Simulation summary

Pd5InS (P4/mmm) was studied in phonons alone in r2SCAN, at 300 K, where its mean free path of electrons at 300 K in r2SCAN equals 6.3 nm.
H5 La2 (P4/mmm, no. 123) was studied in phonons alone in r2SCAN, at 300 K, where its mean free path of electrons at 300 K in r2SCAN equals 6.3 nm.
NaMg2PdPt2 (P4/mmm) was studied in phonons alone in r2SCAN, at 300 K, where its mean free path of electrons at 300 K in r2SCAN equals 30.6 nm.
As1 Ge1 Zr1 (P4/nmm, no. 129) was studied in phonons alone in r2SCAN, at 300 K, where its mean free path of electrons at 300 K in r2SCAN equals 8.7 nm.
Within phonons alone in r2SCAN, at 300 K, KPtAs (P213) is found to have a mean free path of electrons at 300 K in r2SCAN of 9.6 nm.
Within phonons alone in r2SCAN, at 300 K, As1 Po2 Zr2 (R-3m, no. 166) is found to have a mean free path of electrons at 300 K in r2SCAN of 4.7 nm.
Within phonons alone in r2SCAN, at 300 K, Au2 La1 Y1 (Amm2, no. 38) is found to have a mean free path of electrons at 300 K in r2SCAN of 6.2 nm.
Be2 Pd1 Rh1 (Cmmm, no. 65) was studied in phonons alone in r2SCAN, at 300 K, where its mean free path of electrons at 300 K in r2SCAN equals 25.5 nm.
CsCl-type LuHg (Pm-3m) was studied in phonons alone in r2SCAN, at 300 K, where its mean free path of electrons at 300 K in r2SCAN equals 6.4 nm.
Within phonons alone in r2SCAN, at 300 K, Au1 Bi2 Rh1 (P-3m1, no. 164) is found to have a mean free path of electrons at 300 K in r2SCAN of 5.4 nm.
As1 S1 Y2 (R-3m, no. 166) was studied in phonons alone in r2SCAN, at 300 K, where its mean free path of electrons at 300 K in r2SCAN equals 9.6 nm.
P1 Rb1 Rh1 (P4/nmm, no. 129) was studied in phonons alone in r2SCAN, at 300 K, where its mean free path of electrons at 300 K in r2SCAN equals 15.0 nm.
Within phonons alone in r2SCAN, at 300 K, YbNi2GeP (I4mm) is found to have a mean free path of electrons at 300 K in r2SCAN of 6.8 nm.
Pd1 Y1 (Cmcm, no. 63) was studied in phonons alone in r2SCAN, at 300 K, where its mean free path of electrons at 300 K in r2SCAN equals 8.6 nm.
Within phonons alone in r2SCAN, at 300 K, H2 La1 Si2 Y1 (Amm2, no. 38) is found to have a mean free path of electrons at 300 K in r2SCAN of 15.4 nm.
ordered Ba0.5Sr0.5Pd2 (F-43m, no. 216) was studied in phonons alone in r2SCAN, at 300 K, where its mean free path of electrons at 300 K in r2SCAN equals 26.3 nm.